First-principles data

According to ωB97X-D3(BJ), gaseous W(CO)(NH3)⁺ (sextet, cation of: ammine(carbonyl)tungsten) has a W partial atomic charge (Hirshfeld) of 0.46 e, a charge on the carbonyl ligand from Hirshfeld population analysis of 0.14 e, a q_Hirshfeld(NH3) of 0.39 e, a Hirshfeld atomic spin population of tungsten of 4.51, a sum of Hirshfeld spin populations on C and O of the carbonyl ligand of 0.39 and a spin population on the ammine ligand from Hirshfeld analysis of 0.10.
At the B2GP-PLYP-D3(BJ)//ωB97X-D3(BJ) level, the gas-phase reaction e + NbOF → NbF + O⁺ + 2e (remark: not checked against measurements) shows a thermochemical threshold Eth(0 K) of 21.35 eV.
At the DFT (PBEsol) level, rutile TiO2 with 2 Lu for Ti and 1 O vacancy in 8 formula units (lowest arrangement found, stress-free, space group Imm2, the ideal rutile cell's axes a ≤ b, single domain at 0 K and fixed strain) (remark: the same calculation in r2SCAN+rVV10 missed its lab check; undoped rutile TiO2 comes out much too soft) shows a large-signal permittivity along c over ±1 MV/cm of 39.5, an induced dipole moment per unit volume along c in a 1 MV/cm field of 3.41 μC/cm² and a stored energy density at 1 MV/cm along the c axis of 1.69 J/cm³.
At the rev-vdW-DF2 level, Ti3P-type Nb₃Si shows a ΔHf of -0.42 eV per atom.